First-principles data

titanium tantalum niobium nitride (TiTa2NbN4) (space group #10) / PW91 / volume 10.6 Å³/atom
IrCuAl6 intermetallic (space group #187), at 6 GPa / GGA-PBE / volume 14.9 Å³/atom
ordered In0.5Ga0.5S, atomically thin sheet / optB86b-vdW / electron effective mass 0.22 m_e
GaAlBN3 (space group #156) / GW (G0W0@PBE) / calculated smallest direct gap 4.798 eV
Mg5Cu2O7 (space group I4/mmm) / SevenNet-0 (machine-learned potential) / shear modulus (Hill average) 61.94 GPa / Young's modulus (Hill average) 164.0 GPa / elastic constant C11 253.6 GPa / elastic constant C12 81.66 GPa / elastic constant C13 126.4 GPa / elastic constant C33 223.0 GPa
PdTeSe (space group #156) / rev-vdW-DF2 / formation energy -0.32 eV/atom
ordered Ga1.5Al0.5O3 (space group #155), R32 order with 38% unlike pairs / GGA-PBE (remark: doubtful: it includes the strain energy of another functional's geometry) / formation energy -2.10 eV/atom
scandium titanium oxide (Sc2Ti2O7) (space group #12) / WC / calculated smallest direct gap 3.856 eV